Simulation summary

AlIn2GaAs4 (space group P-42m)
functional: PBE+D3(BJ)
energy of mixing ΔE_mix (reference states: Al₃GaAs₄ and In₃GaAs₄, both in space group P4̄3m): 8.071 meV per atom